{"formula": "tetragonal CoPt2Ti3", "sg": "P4/mmm", "xc": "r2SCAN", "interband ε2 (0.5 eV)": 55, "interband ε2 (0.75 eV)": 57, "interband ε2 (1 eV)": 52, "interband ε2 (1.25 eV)": 42, "interband ε2 (1.5 eV)": 29, "interband ε2 (2 eV)": 20}
{"formula": "monoclinic AgO7P2V", "sg": "P21/c", "xc": "r²SCAN+U", "computed band gap [eV]": 1.63}
{"formula": "orthorhombic InNZr3", "sg": "Pmmm", "xc": "r2SCAN", "unscreened plasma energy of free electrons [eV]": 3.37, "least unscreened plasma energy over polarisations [eV]": 2.61, "lowest plasmon [eV]": 14.37, "sunlight absorbed by an opaque piece [%]": 45, "daylight through a 10 nm film [%]": 24, "width of hyperbolic range [eV]": 0.00}
{"formula": "rhombohedral calcium nitride fluoride", "sg": "R-3m", "xc": "r2SCAN", "hole mass (in the ab plane) [m_e]": 4.5, "hole mass (along c) [m_e]": 31}
{"formula": "Ba2IrIn6", "sg": "P-3m1", "xc": "r2SCAN", "remark": "elastically unstable", "density [g/cm³]": 7.56}
{"formula": "orthorhombic MnO5Te2", "sg": "Pbcn", "xc": "r²SCAN+U", "gap slope with pressure [meV/GPa]": -77.4, "computed gap slope with log volume [eV]": 4.59, "computed least direct gap slope with log volume [eV]": 4.74, "log moment slope with log volume": 0.02, "hydrostatic bulk modulus [GPa]": 59.3}
{"formula": "tetragonal Ca4N5Np", "sg": "I4/m", "xc": "r2SCAN", "r2SCAN gap without the coupling [eV]": 1.14}
{"formula": "orthorhombic B2RuTm", "sg": "Pnma", "xc": "r2SCAN", "permittivity at 633 nm (ε1)": 8.5, "permittivity at 633 nm (ε2)": 22}
{"formula": "tetragonal InNi4Sn6", "sg": "I-42m", "xc": "r2SCAN", "electrons per atom (filled shells, Sn 5s)": 1.5, "band centre from the Fermi level (filled shells, Sn 5s) [eV]": -7.67, "electrons per atom (filled shells, Sn 5p)": 2.6, "band centre from the Fermi level (filled shells, Sn 5p) [eV]": -3.91}
{"formula": "ErPdAl", "sg": "P-62m", "xc": "r2SCAN", "bulk modulus [GPa]": 107}
{"formula": "tetragonal In2Sb4SnZn", "sg": "I-42m", "xc": "r²SCAN+rVV10", "mean Bader basin volume (Zn) [Å³]": 19.1, "mean Bader basin volume (In) [Å³]": 27.3, "mean Bader basin volume (Sn) [Å³]": 30.6, "mean Bader basin volume (Sb) [Å³]": 39.6}
{"formula": "rhombohedral MgO6PtSc2", "sg": "R-3", "xc": "r²SCAN shifted to the HSE06 gap", "refractive index at long wavelengths": 2.13, "electronic permittivity": 4.55, "refractive index at 589 nm": 2.19, "birefringence at long wavelengths": 0.052, "birefringence at 589 nm": 0.066, "Abbe number": 26}